Computed values

clean MgO(100) after replacing O with 2 F at 11.4 nm⁻², recoil ejection of MgF4 from the surface, outward-normal kick to the whole MgF4 group incl. shared ligands, 1 Mg-F and 7 F-Mg bonds to the surface, Mg 0.45 Å below the highest atom, 1.41 nm² cell, 0 K by r2SCAN molecular dynamics (remark: not checked against measurements; the fragment may still share charge with the slab where its flight was stopped) → outward E_kin of MgF4 after escape (estimate for 23.88 eV recoil) 0.89 eV